* wurtzite AlN (P63mc), N self-interstitial (N_i), total magnetic moment 1 μB for q = -2 and 0 μB for q = -3: hybrid DFT (HSE06) (remark: one charge is never the lowest (negative U)) mass-weighted displacement ΔQ between the charge states (-2/-3) 1.97 amu^½ Å, largest displacement of an atom between the charge states (-2/-3) 0.32 Å
* periclase (MgO), B–F complex (B_Mg–F_O), charge -1, spin 1/2, about Cs symmetry, nucleus: F with 4 Mg at 1.88 to 2.18 Å, part of the defect, 2.55 Å from the atom with the most spin: hybrid DFT (HSE06) (remark: in a test radical the isotropic part was over 25% off the all-electron value) isotropic ¹⁹F hyperfine coupling a 56.8 MHz, axial ¹⁹F hyperfine coupling b (A∥ = a + 2b) 16.5 MHz
* α-cristobalite SiO2(101) with 4.9 single silanols per nm², band of the bend of SiH bonded to two N and O (the lower in wavenumber of 2 such; one mode per cell) at the reacting site after the step O-SiMe3* + SiH(NMe2)3 → O-SiH(NMe2)2* + SiMe3(NMe2) (earlier: SiMe3(NMe2) binds at O-H and loses NMe2 as HNMe2), 1.6 nm² cell: r²SCAN+rVV10 (remark: such values missed their lab check in r2SCAN+rVV10; the product may have lower forms) harmonic wavenumber 842 cm-1
* bond-cleaving attack of HF, accompanied by H3PO4, on the Si–N bond of the Si3N4 cluster model Si(NH2)3-NH2 in water, 3 additional explicit water molecules, 1 M preassociated etchant, associative pathway: ωB97M-V/SMD//B3LYP-D4 (remark: this method missed its lab check; the change with temperature is unreliable; another of the molecules may react from a side branch more easily; ωB97M-V's Si-N barriers are far below those from measured etch rates) Gibbs energy barrier at 80 °C (largest rise from the reactants or any minimum reached first, even off the path) 40.3 kJ/mol, log10 of the Eyring rate per bond in s⁻¹ (80 °C, 1 mol/L of preassociated etchant) 6.9, Gibbs energy barrier at 160 °C (largest rise from the reactants or any minimum reached first, even off the path) 40.6 kJ/mol, log10 of the Eyring rate per bond in s⁻¹ (160 °C, 1 mol/L of preassociated etchant) 8.1
* surface reaction AlH(CH3)2(ads) → Al(CH3)2(ads) + H(ads) on Al/Ni-terminated NiAl(110) with 22.4 Ni adatoms per nm², periodic surface cell of 0.94 square nanometres: harmonic transition-state theory on optB88-vdW//rev-vdW-DF2 (remark: the same calculation in rev-vdW-DF2 missed its lab check on clean surfaces' barriers) log10 of the reaction probability per collision from the gas (300 °C) 0.0
* bare W(110), C atom (bonded to 3 H and C) of intact adsorbed Pt(MeCp)Me3, coverage 0.88 per nm²: RPBE ΔSCF on r²SCAN+rVV10 geometries (remark: not checked against measurements; partly dissociated, with a bond stretched by over 18%; at best metastable, as a reacted form is lower) core-level C 1s binding-energy shift (relative to C bonded to 3 H and C in gaseous Pt(MeCp)Me3, after adding the adsorbate-free surface's work function) -1.22 eV
* amorphous In-Ga-Zn oxide (In:Ga:Zn = 2:1:3), Ga atom (bonded to 4 O at 1.81 to 1.89 Å), defect-free, quenched sample 4: DFT (r2SCAN) (remark: such values missed their lab check; a learned potential made the glass) quadrupole coupling C_Q of ⁷¹Ga 15.3 MHz, field-gradient asymmetry η 0.64
* free-standing (111) slab of monoclinic (P21/c) Hf0.5Zr0.5O2 with 6 cation layers, Hf and Zr in alternate planes, bare, doped with 2 N for O and 1 O vacancy per 49 Å² cell, dopants in the outermost cation layer: one-shot HSE06 on r²SCAN+rVV10 orbitals and geometries (remark: not checked against measurements) solution energy (taking up NH3 and giving off H2O) 2.470 eV per N
* reaction Ir(EtCp)(chd)* → Ir(EtCp)* + chd* on Ir(100), chd: 1,3-cyclohexadiene: harmonic transition-state theory on RPBE//rev-vdW-DF2 (remark: an adsorbed state has a lower form, perhaps behind a barrier; a much lower path may exist; DFT didn't follow the whole path) log10 of the forward rate constant in s⁻¹ (200 °C) -25.7, log10 of the forward rate constant in s⁻¹ (300 °C) -19.0, log10 of the forward rate constant in s⁻¹ (400 °C) -14.4
* I transfer to the surface (NbI5* → NbI4* + I*) on the Si-terminated NbSi2(10-12) slab with a preadsorbed Cl layer of 7.8 atoms nm⁻², periodic surface cell of 1.53 square nanometres: rev-vdW-DF2 (remark: this method missed its lab check on clean surfaces' barriers; the surface itself rearranges; the layer rearranges into a lower form than its reference; an adsorbed state may be short-lived; it may split as it lands; the layer has a lower arrangement that the search missed; counts from the reactant's rearranged layer; the top may be too high, as its layer is in a higher form than the reactant's; no saddle, as the path falls straight to the products) energy of the proposed path's top above the adsorbed reactant 0.14 eV
* Al7BN8 (Cm), Ba on B's site, an ordered alloy, with the pure elements as reservoirs: rev-vdW-DF2 with HSE06 band edges (remark: not converged with the cell's size; not checked against measurements) formation energy with Fermi level in mid gap 2.00 eV, most stable charge with Fermi level in mid gap -1 e
* clean Ru(0001) surface, band of the symmetric Ru-C stretch of CH3 bonded to three Ru (one mode per cell) at the reacting site after the step SiMe3* → SiMe2* + Me* (earlier: SiMe3(NMe2) dissociates at its bond to NMe2), slab model with a cell area of 1.0 nm²: DFT (PBEsol) (remark: not checked against measurements; the product may have lower forms) infrared intensity (per cell, field normal to the surface) 0.0 km/mol
* β-Si3N4(0001) with 6.0 OH and 6.0 NH per nm², reaction O-H* + InMe3 → O-InMe2* + CH4 (first ligand exchange), 1.50 nm² cell: RPBE//r²SCAN+rVV10 (remark: not checked against measurements) adsorption energy before reaction (negative if bound) 0.14 eV, reaction energy (from the separated reactants to the separated products) -1.06 eV, reaction energy (from the separated reactants to the separated products, at the best site found) -1.00 eV, reaction energy (from the separated reactants to the adsorbed products, before desorption) -0.93 eV, desorption energy of the gaseous product -0.13 eV
* Ru(CO)4 adsorbed on Ru/Si-terminated CsCl-type RuSi(110) precovered with 6.2 CH3 per nm², 0.97 nm² cell: rev-vdW-DF2 (remark: this method missed its lab check on clean surfaces; the surface itself rearranges; an adsorbed state may be short-lived) adsorption energy (negative if bound) -2.53 eV
* W-decorated Σ9 (221)[1-10] symmetric tilt grain boundary in bcc Mo, solute coverage 1.12 atoms/nm²: DFT (r2SCAN) (remark: this method missed its lab check; the solute's site lies off the boundary plane) segregation energy from its most stable site in bulk Mo (negative if bound) (most stable site) 0.00 eV
* Al2SiO5 on GaN(0001), N atom (bonded to 4 Ga at 1.92 to 2.00 Å; 2.0 Å from the defect's centre; 1.5 Å into the GaN from the interface at the Ga face (0001) of GaN) at a Ga dangling bond (backed by three N) (charge 0; spin moment 1 μB; 0.8 Å into the GaN from the interface at the Ga face (0001) of GaN) in a stack: r²SCAN ΔSCF on HSE06 geometries (remark: atoms' shifts narrowly missed their lab check; one small model of the interface; the mean of any spin-split line) core-level N 1s binding-energy shift (relative to the same atom without the defect) 0.00 eV
* gas-phase ligand metathesis Nb(N(CH3)2)5 + Al(CH3)3 → Nb(N(CH3)2)4(CH3) + Al(N(CH3)2)(CH3)2: transition-state theory with Eckart tunneling on ωB97M-V//ωB97X-D3(BJ) (remark: not checked against measurements; overstated, as the saddle lies below the reactants) log10 of the rate constant in cm³ molecule⁻¹ s⁻¹ (100 °C, high-pressure limit) -14.8, log10 of the rate constant in cm³ molecule⁻¹ s⁻¹ (200 °C, high-pressure limit) -15.4, log10 of the rate constant in cm³ molecule⁻¹ s⁻¹ (300 °C, high-pressure limit) -15.8, log10 of the rate constant in cm³ molecule⁻¹ s⁻¹ (400 °C, high-pressure limit) -16.0
* SiH3CH3* → CH3* + SiH3* on Br-precovered, Si-terminated TaSi2(10-12) (7.9 Br/nm²), periodic surface cell of 1.53 square nanometres: r²SCAN+rVV10//rev-vdW-DF2 (remark: the same calculation in rev-vdW-DF2 missed its lab check on clean surfaces' barriers; the surface itself rearranges; an adsorbed state may be short-lived; the layer has a lower arrangement that the search missed; the layer rearranges into a higher form than its reference, and a lower one may exist; may include a further rebuilding of the surface) activation barrier from the adsorbed reactant 4.22 eV, reverse activation barrier from the separately adsorbed products 2.44 eV
* the gas-phase abstraction Ru(PhEt)(chd) + F → Ru(cyclo[C(CHCH3)CHCHCHCHCH])(chd) + HF, PhEt: ethylbenzene, chd: 1,3-cyclohexadiene: ωB97M-V//ωB97X-D3(BJ) (remark: this method missed its lab check on transition metals' reaction enthalpies) reaction enthalpy at 298 K -182.2 kJ/mol, Gibbs energy of reaction at 100 °C and 1 bar -190.9 kJ/mol, Gibbs energy of reaction at 200 °C and 1 bar -193.5 kJ/mol, Gibbs energy of reaction at 300 °C and 1 bar -196.3 kJ/mol, Gibbs energy of reaction at 400 °C and 1 bar -199.2 kJ/mol
* N on O's site near the interface of amorphous Al2O3 on amorphous InGaZn4O7, 0.0 Å into the amorphous Al2O3 from interface 1, at a site bonded to 2 Al + 2 Zn: hybrid DFT (HSE06) (remark: one site in one model; not converged with the cell's size; this method missed its lab check) effective correlation energy U (charge 0) -0.43 eV
* hexagonal AlN (layered, basal planes fixed flat) with 12.5% Mg cation-site occupancy and a compensating N-site vacancy fraction of 4.17%, σ = 0, single SQS configuration, Al42Mg6N46: DFT (PBEsol) (remark: not checked against measurements) energy relative to the wurtzite phase 107.3 meV per formula unit
* ZB GaAs, Ga-site C (C_Ga), in the q = +1 charge state: PBEsol (partly with r²SCAN force constants) + T-matrix (remark: not checked against measurements; the defect's scattering is probably a little low; a charged defect's resonance can depend on the cell's size) lowest resonant phonon-scattering frequency (sharp or broad, from the scattering phase shifts) 3.5 THz
* bare m-HfO2(-111) surface, Si atom (in Cl2Si; bonded to 2 Cl, and to 2 O of the surface) of the adsorbed product of the step SiCl3* → SiCl2* + Cl* (earlier: Si2Cl6 dissociates at its bond to SiCl3; SiCl3 = trichlorosilyl), adsorption density 0.76 nm⁻²: HSE06 ΔSCF on r²SCAN+rVV10 geometries (remark: not checked against measurements; the product may have lower forms) core-level Si 2p3/2 binding-energy shift (relative to Si bonded to 3 Cl and Si in gaseous Si2Cl6) -0.91 eV
* amorphous phase of In-Ga-Zn-O with 1:3:2 cation stoichiometry, O atom (bonded to 2 Ga and 1 Zn; 2.61 Å from the defect) at interstitial H (charge -1; as a hydroxyl; nearest metals Ga at 2.3 Å, Zn at 2.4 Å, Zn at 2.7 Å, In at 2.8 Å and Ga at 2.8 Å): HSE06 on r²SCAN geometries (remark: such values missed their lab check; a learned potential made the glass; metals trap two of the electrons, and in HSE06 such forms are almost never as stable as charge +1; includes a lasting rearrangement of the glass) quadrupole coupling C_Q of ¹⁷O 4.55 MHz
* GaSb (F-43m) with Cd on 6.25% of the Ga sites (1.1×10²¹ cm⁻³), periodic array of neutral dopants, at the undoped r2SCAN+rVV10 lattice, no spin-orbit coupling: LAK on r²SCAN geometries (remark: not checked against measurements) number of free holes per dopant 1
* clean Cu(100) surface, N atom (in N2; bonded to N, and to Cu of the surface) of reacted N2O (split into N2 (on Cu) and O (on Cu)), adsorption density 0.99 nm⁻²: r²SCAN ΔSCF on r²SCAN+rVV10 geometries (remark: other products may be lower) core-level N 1s binding energy (from the Fermi level, calibrated to one measured line) 400.65 eV
* hexagonal La2O3 (P-3m1), F on O's site next to N on O's site, charge -1, spin 1/2, on the O site with 6 La at a mean 2.73 Å and the O site with 4 La at a mean 2.39 Å, about Cs symmetry, nucleus: La with 1 N at 2.33 Å, 5 O at 2.35 to 2.89 Å and 1 F at 2.82 Å, 3.73 Å from the atom with the most spin, mean of 2 alike: PBEsol on HSE06 geometries (remark: this charge is never the stable one; the defect's images may have set the spin's place) net spin on the atom (in its Voronoi cell) 0.044 electrons
* InGaZnO4 (P2/m), In-site W (W_In), Ga and Zn ordered in rows, charge +2, spin 1/2, on the In site with 6 O at a mean 2.19 Å, about Ci symmetry, nucleus: Ga with 5 O at 1.86 to 2.11 Å, 3.64 Å from the atom with the most spin, mean of 2 alike: PBEsol on HSE06 geometries (remark: sensitive to the k-mesh) quadrupole coupling eQVzz/h of ⁶⁹Ga 19.3 MHz, net spin on the atom (in its Voronoi cell) 0.002 electrons
* reaction Hf(NH2)CpCl3* → Hf(NH2)CpCl2* + Cl* on Hf/N-terminated HfN(100): r²SCAN+rVV10//rev-vdW-DF2 (remark: the same calculation in rev-vdW-DF2 missed its lab check) activation barrier from the adsorbed reactant 0.44 eV
* hydrogen-terminated silicon (111) with one Si-H bond per top-layer atom, etch step H(g) → H (on the site's neighbour Si), with none of the surface's bonds parted (the first reaction of H• near the Ge-Si back bond of (*Si)GeH2(OH)), lateral cell size: 1.15 nm²: HSE06-D3(BJ)//r²SCAN+rVV10 (remark: not checked against measurements) adsorption energy before reaction (negative if bound) -0.04 eV, reaction energy (from the separated reactants to the product) -0.52 eV
* amorphous GaZnO_x (Ga/Zn = 1/2), O atom (neighbours Zn at 1.90 Å (which has 4 O), Zn at 1.93 Å (4 O), Zn at 1.98 Å (4 O), Zn at 2.08 Å (4 O)), no defects, quench no. 7, restructured to lower energy, spectral broadening 1 eV, energy calibration based on the experimental peak position of ZnO: r²SCAN with a full core hole (remark: not checked against measurements; a learned potential made the glass) peak cross-section of the O K-edge absorption (1st of 4 peaks) 0.95 Mb, peak cross-section of the O K-edge absorption (2nd of 4 peaks) 0.89 Mb, peak cross-section of the O K-edge absorption (3rd of 4 peaks) 0.57 Mb, peak cross-section of the O K-edge absorption (4th of 4 peaks) 0.45 Mb
* F-decorated O vacancy near the interface of amorphous SiO2 on amorphous InGaZnO4, z = 0.1 Å into amorphous SiO2, with z = 0 at interface 2: hybrid DFT (HSE06) (remark: one site in one model; not checked against measurements) binding energy (positive if bound) relative to a free F atom (charge +1 before and after) 6.87 eV, binding energy (positive if bound) relative to a free F atom (charge 0 before and after) 4.81 eV, binding energy (positive if bound) relative to a free F atom (Fermi level at the CBM of amorphous InGaZnO4) 5.58 eV